Calculated properties

formula	space group	functional	result
Fe2NiPt2Si2	Cm, No. 8	r²SCAN	compression modulus 195 GPa
D019 Co3W	P6_3/mmc, No. 194	LDA	electronic DOS in a window of about ±0.4 eV centered on the Fermi energy 0.874 states/eV per atom; spin polarization near the Fermi level -2.97 %; maximum local spin moment 0.161 μ_B